With PET-OMAD-S (machine-learned potential), we obtain for Si7Ge5 (space group Cm) a ΔHf of 0.2 eV per atom. Calculations on SnPTe3 (space group Pm) (Pm ordered phase, 67% dissimilar pairs) with PET-OMAD-S (machine-learned potential) yield a total energy with respect to the P21/m-ordered phase of 19.29 meV atom⁻¹. Calculations on HfScAs (space group P4/nmm) with r2SCAN yield a density of states within about 0.2 eV of the Fermi energy of 0.744 states/eV per atom, a Voigt–Reuss–Hill shear modulus of 57.40 GPa, a Hill Young's modulus EH of 146.5 GPa, an elastic modulus C11 of 151.1 GPa, an elastic modulus C12 of 91.28 GPa and an elastic modulus C13 of 71.06 GPa. Calculations on HfTa2C (space group Cmmm) with PBEsol yield a V/N of 16 Å³/atom. With PET-OMat-S (machine-learned potential), we obtain for NbSi7C8 (space group P3m1) a Voigt–Reuss–Hill shear modulus of 137.1 GPa, a Hill Young's modulus EH of 335.5 GPa, an elastic modulus C11 of 425.7 GPa, an elastic modulus C12 of 102.2 GPa, an elastic modulus C13 of 70.84 GPa and an elastic modulus C33 of 481.0 GPa. With PET-MAD-S 1.6 (machine-learned potential), we obtain for InAl5N6 (space group P3m1) (-3% biaxial strain in the (0001) plane) a V/N of 11 Å³/atom. With PET-OMat-S (machine-learned potential), we obtain for AuPtTaMg (space group P4/nmm) a V/N of 17 Å³/atom. With PBEsol, we obtain for BiPd5 (space group Cmme) a lowest ω_opt(Γ) (< 0 if imaginary) of 51.63 cm^-1. With HSE06, we obtain for Cd3Zn2STe4 (space group Cm) (at 1 GPa) a calculated band-gap energy of 1.6 eV. Calculations on TiMoS2Te2 (space group P-6m2) with rev-vdW-DF2 yield a V/N of 22 Å³/atom. Calculations on CrRbSe2O8 (space group P-3) (parallel spins) with PBE0-1/3 yield a calculated band-gap energy of 6.7 eV. Calculations on rhombohedral MoLu6O12 with PBEsol yield a ΔHf of -3.3 eV per atom. With HSE12s, we obtain for Cu4AuSn (space group C2) a density of states within about 0.2 eV of the Fermi energy of 0.206 states/eV per atom. With LAK, we obtain for Ca3Al2O6 (tricalcium aluminate) (space group I4/mmm) an average electron effective mass of 0.61 m0. With HSE06, we obtain for BeMnSe2 (space group I-42d) (remark: not the ground state) a largest local magnetic moment (spin contribution) of 4.504 μB. Calculations on Ag3Sr (space group Pmmn) with MACE-MPA-0 (machine-learned potential) yield a Voigt–Reuss–Hill shear modulus of 14.82 GPa, a Hill Young's modulus EH of 38.35 GPa, an E − E(R-3m) of -8.95 meV atom⁻¹, a Poisson's ratio νH in the Hill approximation of 0.294, a longitudinal acoustic velocity (polycrystalline average) of 2.735 km s⁻¹ and a S-wave velocity of the polycrystalline material of 1.478 km s⁻¹. With BEEF-vdW, we obtain for ordered Al0.25Ga0.75SnTe (space group Pm) (remark: doubtful: it includes the strain energy of another functional's geometry) a ΔHf of -0.2 eV per atom. Calculations on Hg2PdAg2Cl8 (space group C2/m) with r2SCAN yield a directionally averaged hole effective mass (harmonic mean) of 1.063 m0. Calculations on Zn5Mg2STe6 (space group Cm) with PBEsol yield a ΔHf of -0.6 eV per atom. With PBEsol+DMFT, we obtain for Al5Mn2La (space group I4/mmm) a max. long-lived d moment (PM state) of 2.834 μB and a largest instantaneous d-shell magnetic moment of 3.152 μB. Calculations on CS2 (space group P63/mmc) (at 1.5 GPa) with r2SCAN+D3(BJ) yield a density of states within about 0.2 eV of the Fermi energy of 0.558 states/eV per atom and an enthalpy relative to the P42/mnm phase of 1431 meV atom⁻¹. With r2SCAN+D3(BJ), we obtain for VPO5 (space group P42/mbc) (-1% uniaxial strain along [001]) a calculated band-gap energy of 2.1 eV. Calculations on AgH2OCl (space group Pmma) (under biaxial strain of +1% in the (001) plane) with PBEsol yield a strong optical absorption onset E_onset at 10 μm⁻¹ of 3.766 eV, a power reflection coefficient at 589 nm of 12.02 %, an index of refraction n for 589 nm light of 2.061, an extinction coefficient κ (λ = 589 nm) of 0.017, an index of refraction n for 193 nm light of 1.936 and an extinction coefficient κ (λ = 193 nm) of 0.673. Calculations on beta-tin(II) selenide (+2% axial strain along [001] at fixed cross-section) with mBJ yield an average electron effective mass of 0.22 m0. Calculations on Sr2GaNbO6 (space group I4/m) with r2SCAN (remark: doubtful: two programs disagree under PBEsol) yield a directionally averaged hole effective mass (harmonic mean) of 1.422 m0. Calculations on Ti3Se4 (space group C2/m) (pressurized to 2 GPa) with PBEsol yield a V/N of 18 Å³/atom. Calculations on C2H6Hg (space group P21/c) (applied [001]–[010] shear of +1.12%) with HSE06+D3 yield a calculated minimum direct band gap of 5.349 eV, an E(ε) − E(0) of 0.012 meV atom⁻¹ and a shear stress σs of 0.058 GPa. Calculations on GaAu2Te3 (space group Cc) with MACE-MPA-0 (machine-learned potential) yield a Voigt–Reuss–Hill shear modulus of 14.40 GPa, a Hill Young's modulus EH of 39.22 GPa, a Poisson's ratio νH in the Hill approximation of 0.362, a longitudinal acoustic velocity (polycrystalline average) of 2.975 km s⁻¹, a S-wave velocity of the polycrystalline material of 1.385 km s⁻¹ and a Debye characteristic temperature from elastic data of 147.5 K. Calculations on Hf4InSn (space group Cmmm) with RPA@r2SCAN yield a ΔHf of -0.2 eV per atom. Calculations on ordered Hf0.5Zr0.5Sb0.5As0.5 (space group P3m1) with HSE06 (remark: doubtful: it includes the strain energy of another functional's geometry) yield a ΔHf of -1.1 eV per atom. Calculations on Mn2Ru4SiGe (space group P4/mmm) with PBEsol (remark: without LO-TO splitting) yield a highest-frequency Γ mode without LO–TO splitting of 349 cm^-1. With PET-OMAD-S (machine-learned potential), we obtain for GaCu6 (space group R-3m) an elastic modulus C11 of 239.0 GPa, an elastic modulus C12 of 110.7 GPa, an elastic modulus C13 of 76.06 GPa, an elastic modulus C33 of 269.4 GPa and an elastic modulus C44 of 28.66 GPa.